We ran rev-vdW-DF2 on an ordered monolayer of the alkyne C10H18 (R-C≡CH → RCC* + ½ H2, R = octyl) on unfunctionalized RuAl(110) (areal density 5.32 nm⁻², 2-molecule supercell) (remark: r2SCAN+rVV10's magnetism here may be an artefact) and found that its count of tail torsion angles in the gauche state is 0 per cell, its mean number of surface anchoring bonds is 5 per molecule, its mean C_ads–Ru_surf bond length is 2.10 Å and its mean C_ads–Al_surf bond length is 2.20 Å.
When Ti-doped Σ11 (332)[1-10] symmetric tilt grain boundary in fcc Al (1 solute atom per 1.12 nm²) is calculated with r²SCAN (remark: only its sign was checked against measurements; may depend on the cell's size), the Rice-Wang change in work of separation per solute atom, solute at its most stable site on either fracture surface (negative if embrittling) is 0.13 eV and the work of separation with solute minus that without, per area (solute at the most stable site of either fracture surface) is 0.02 J/m^2.
We ran PBEsol on r2SCAN+rVV10 geometries on a shorted ferroelectric capacitor with P4mm PbZr0.5Ti0.5O3(001) meeting the terminal Ni plane of NiAl(001) at both interfaces (17 cation planes thick, ending in PbO, ordered alloy, CsCl-type NiAl strained to fit the film, abrupt single-domain model) (remark: not checked against measurements) and found that its internal electric field along the film normal (positive along the polarization) is -2.0 MV/cm.
When HBr on unpassivated IrO2(110) (coverage 0.83 per nm², reacted: split into Br (on Ir) and H (on O), 1 Br-H bond opened) is calculated with rev-vdW-DF2 (remark: the same calculation in r2SCAN+rVV10 missed its lab check; the thin slab distorts), the energy of reactive adsorption from the gas phase, negative for exothermic adsorption is -2.86 eV.
When the aqueous cleavage of the Si-Si bond of SiH-Si at a corner of a ten-atom cage cut from silicon and capped with H, as on a (111) face (a cluster model of silicon) by NH2O⁻ (3 further explicit waters, etchant at 1 mol/L, associative path) is calculated with ωB97M-V/SMD//B3LYP-D4 (remark: this method missed its lab check), the Gibbs free energy of the reactant complex relative to the separated reactants at 25 °C is 22.3 kJ/mol, the G(TS1) − G(separated reactants) for Si–O formation at 25 °C is 31.3 kJ/mol, the free-energy difference at 25 °C (first intermediate, an adduct, minus separated reactants) is 6.5 kJ/mol, the relative free energy of the bond-cleaved second intermediate bearing a new group on its center (25 °C, sum of isolated reactants set to zero) is 39.6 kJ/mol, the ΔG‡ for H transfer via TS3 measured from the separated reactants at 25 °C is 69.2 kJ/mol and the product-complex free energy at 25 °C, referenced to the free reactants is -36.3 kJ/mol.
When the H2O2-induced oxidation in water of the Ga–P linkage in a Ga(OH)2(H2O)–PH2 cluster representing GaP (stepwise oxidation mechanism, 4 additional explicit waters, etchant concentration 1 mol/L) is calculated with B3LYP-D4/C-PCM (remark: this method missed its lab check; the metal has fewer neighbors than in many solids, so may react far more easily than its film; the metal may hold too few waters; ωB97M-V's barriers on metals are below measured ones), the free energy rise between the two structures that determine the ωB97M-V barrier (25 °C) is 84.9 kJ/mol.
We ran ωB97M-V//ωB97X-D3(BJ) on the bimolecular gas-phase abstraction step SiCl3 + MoBr4 → SiBrCl3 + MoBr3 and found that its transmission coefficient κ (Eckart tunneling, highest TS, 100 °C) is 1, its transmission coefficient κ (Eckart tunneling, highest TS, 200 °C) is 1, its transmission coefficient κ (Eckart tunneling, highest TS, 300 °C) is 1 and its transmission coefficient κ (Eckart tunneling, highest TS, 400 °C) is 1.
We ran HSE06-D3(BJ)//r2SCAN+rVV10 with a ωB97M-V cluster correction on the reaction O-H* + Co(EtCp)2 → O-Co(EtCp)* + EtCpH (first ligand exchange) on alpha-cristobalite SiO2 (101) surface, single silanol coverage 4.9 /nm² (1.63 nm² surface cell) (remark: not checked against measurements) and found that its adsorption energy before reaction (negative if bound) is -0.95 eV and its reaction energy ΔE, separated reactants → adsorbed products (before desorption) is -0.21 eV.
We ran HSE on interstitial H near the interface of amorphous La2O3 on amorphous SiO2 (5.3 Å into the amorphous La2O3 from interface 2, bonded to 1 O at charge +1, bonded to 3 La at charge -1, Fermi level at the VBM of amorphous La2O3, against H2 molecules) (remark: one site in one model; the H stays a proton, with its electrons on the stack's own atoms; not converged with the cell's size; not checked against measurements) and found that its ΔEf, charge state 0 is 0.84 eV.
When an F atom (in C4F5; bonded to C; F-C 1.33 Å; one of 4 alike) of reacted hexafluorobutadiene (split into C4F5 (on O) and F (on Hf)) on aminated m-HfO2(001) surface with bridging NH2 and bridging OH coverages of 3.8 and 3.8 nm⁻², respectively (adsorption density 0.95 nm⁻²) is calculated with r2SCAN ΔSCF on r2SCAN+rVV10 geometries (remark: its lab check passed, but had no case like this; the surface is metastable, as it has a lower form; other products may be lower), the F 1s core ionization energy (relative to the vacuum level of the surface with no adsorbate, calibrated using one experimental peak) is 692.39 eV.
When the N_{O}–N_{O} center in theta-alumina (charge -1, spin 1/2, on the O site with 3 Al at a mean 1.79 Å and the O site with 3 Al at a mean 1.79 Å, about C2h symmetry, nucleus: N with 3 Al at 1.78 to 1.85 Å, part of the defect and with the most spin, mean of 2 alike) is calculated with HSE (remark: this charge is never the stable one), the ¹⁴N A-tensor eigenvalue of smallest magnitude is 16.9 MHz, the ¹⁴N HFC principal value Aii (second largest in magnitude) is 17.0 MHz, the ¹⁴N hyperfine A-tensor eigenvalue with the largest absolute value is 87.4 MHz and the core-polarization contribution to the ¹⁴N isotropic hyperfine coupling constant is -23.1 MHz.
We ran r2SCAN on r2SCAN+rVV10 geometries on the adsorbed product of the step Ti(NMe2)3* → Ti(NMe2)2* + NMe2* (earlier: Ti(NMe2)4 dissociates at its bond to NMe2) on bare Cu(111) (coverage 1.14 per nm²) (remark: the product may have lower forms) and found that its surface work function in the presence of the adsorbate is 3.16 eV.